Calculated properties

## tetragonal Al2 Co3 Ga1 in P4/mmm
DFT (r2SCAN) results
calculated band gap: 0.0 eV

## SnO in I4/m, +2.4% biaxial strain in the (100) plane
hybrid DFT (HSE06) results
calculated band gap: 1.7 eV
measured: unstrained SnO (P4/nmm): band gap = 0.7 eV (indirect, optical absorption)

## monoclinic Mo1 Ni5 Ta1 W1 in Cm
DFT (PBEsol) results
calculated band gap: 0.0 eV

## orthorhombic Mo1 S8 V2 W1 in Pmm2
HSE06+D3(BJ) results
calculated band gap: 0.0 eV

## orthorhombic C1 O2 in Pnma
HSE06+D3 results
calculated band gap: 8.4 eV

## monoclinic As1 Cl2 F1 O1 in P2₁/c, pressurized to 1 GPa
r2SCAN+D3(BJ) results
calculated band gap: 3.6 eV

## orthorhombic Nb1 Pt1 Si3 Ti1 in Amm2
DFT (LDA) results
calculated band gap: 0.0 eV

## Sn2BiGaSe2S3 in Cm, on the lattice of Sn2BiSbSe2S3
hybrid DFT (HSE06) results
calculated band gap: 1.2 eV

## tetragonal C₄H₈I₄Sn in P4̄2₁c, biaxial ε∥ = +0.5%, (110) plane
optPBE-vdW results
calculated band gap: 2.9 eV

## hexagonal Co3 Ge1 Si2 Ti3 in P6̄
DFT (r2SCAN) results
calculated band gap: 0.0 eV

## tetragonal ordered Cd₀.₅Zn₀.₅S in P4̄m2, biaxial ε∥ = -0.8%, (110) plane
vdW-DF-cx results
calculated band gap: 1.6 eV

## orthorhombic C₂H₆I₅SeTa in Cmc2₁
MS1 results
calculated band gap: 1.4 eV

## tetragonal Cs1 O4 Rb2 Re1 in I4̄2m
hybrid DFT (HSE06) results
calculated band gap: 2.9 eV

## monoclinic Al6 As6 Ga1 N1 in Cm
DFT (r2SCAN) results
calculated band gap: 0.7 eV

## trigonal Hf2 Nb1 Se2 Te4 in P3m1, biaxial ε∥ = +1.5%, (0001) plane
HSE06+D3(BJ) results
calculated band gap: 0.0 eV

## VWMo2Se8 in Imm2
r2SCAN+D3(BJ) results
calculated band gap: 0.0 eV